Calculated properties

r²SCAN gives InAlBr4 (space group Pnna) a stabilisation energy of the self-trapped hole relative to the delocalised hole of 0.83 eV and a depth of the hole polaron level of 2.03 eV.
r²SCAN predicts that MgZnO2 (space group I41/amd) has a stabilisation energy of the self-trapped hole relative to the delocalised hole of 0.06 eV and a depth of the hole polaron level of 0.84 eV.
r2SCAN+rVV10 gives Be$_{8}$BCl$_{3}$F$_{16}$ (space group P2) a stabilisation energy of the self-trapped hole relative to the delocalised hole of 0.66 eV and a depth of the hole polaron level of 2.06 eV.
r²SCAN predicts that tetragonal barium carbodiimide has a stabilisation energy of the self-trapped hole relative to the delocalised hole of 0.26 eV and a depth of the hole polaron level of 0.86 eV.
r2SCAN+rVV10 predicts that ZnMoTeO$_{6}$ (space group P2$_{1}$2$_{1}$2) has a stabilisation energy of the self-trapped hole relative to the delocalised hole of 0.51 eV and a depth of the hole polaron level of 1.37 eV.
r²SCAN gives Li$_{2}$Sr$_{3}$(O$_{2}$)$_{4}$ (space group C2/m) a stabilisation energy of the self-trapped hole relative to the delocalised hole of 1.38 eV and a depth of the hole polaron level of 3.04 eV.
r2SCAN+rVV10 gives Ag$_{2}$Al$_{2}$Te$_{3}$Se (space group C2) (remark: no self-trapped carrier was found) a stabilisation energy of the self-trapped hole relative to the delocalised hole of 0.00 eV.
r²SCAN gives BeGaB$_{3}$O$_{7}$ (space group C222$_{1}$) a stabilisation energy of the self-trapped hole relative to the delocalised hole of 0.45 eV and a depth of the hole polaron level of 1.68 eV.
r²SCAN gives Li$_{29}$Zn$_{2}$O(CN$_{2}$)$_{15}$(NH$_{2}$) (space group P1) a stabilisation energy of the self-trapped hole relative to the delocalised hole of 0.83 eV and a depth of the hole polaron level of 1.67 eV.
r²SCAN gives gallium sesquioxide (space group Ia$\bar{3}$) a stabilisation energy of the self-trapped hole relative to the delocalised hole of 0.73 eV and a depth of the hole polaron level of 2.23 eV.
r²SCAN predicts that beryllium gallium oxide (BeGa$_{2}$O$_{4}$) (space group R$\bar{3}$) has a stabilisation energy of the self-trapped hole relative to the delocalised hole of 0.77 eV and a depth of the hole polaron level of 1.95 eV.
r²SCAN gives orthorhombic calcium titanium trioxide (space group Pnma) a stabilisation energy of the self-trapped hole relative to the delocalised hole of 0.48 eV and a depth of the hole polaron level of 1.34 eV.
r²SCAN predicts that K$_{5}$Mo$_{2}$O$_{8}$(OH)·H$_{2}$O (space group P2$_{1}$/m) has a stabilisation energy of the self-trapped hole relative to the delocalised hole of 1.37 eV, a depth of the hole polaron level of 2.85 eV and a depth of the self-trapped hole level on O of 2.85 eV.
r²SCAN predicts that HfB2O5 (space group P21/c) has a stabilisation energy of the self-trapped hole relative to the delocalised hole of 0.72 eV and a depth of the hole polaron level of 1.89 eV.
r2SCAN+rVV10 gives LiAl$_{2}$O$_{2}$N (space group Cmc2$_{1}$) a stabilisation energy of the self-trapped hole relative to the delocalised hole of 0.17 eV and a depth of the hole polaron level of 1.49 eV.
r2SCAN+rVV10 predicts that carbon dioxide (space group Pnma) has a stabilisation energy of the self-trapped hole relative to the delocalised hole of 0.23 eV and a depth of the hole polaron level of 0.85 eV.